- Ni11Pd6Au4 [C2/m], (001) surface: RPBE (remark: on (001), next to Au and Ni) E_ads(dissociated O2, adjacent fragments, RPBE) -0.02 eV
- LiCu5As2Se8 [P-4], (102) surface: RPBE (remark: on the Cu3AsSe4 side of (102), next to As and Se) E_ads(dissociated O2, adjacent fragments, RPBE) -1.30 eV
- Ni3Pd2Ag (001) [P-1, no. 2]: RPBE (remark: on the first side of (001), next to Pd) E_ads(dissociated O2, adjacent fragments, RPBE) -0.37 eV
- Rh2Au2Hg2Cd3 (010) [Cmmm, no. 65]: RPBE (remark: on (010), nearest to Rh) E_ads(dissociated O2, adjacent fragments, RPBE) 0.45 eV